Calculations on tetragonal copper silver phosphide (Cu5AgP) (P4/mmm, no. 123) with DFT-r2SCAN yield a bulk elastic modulus of 135 GPa.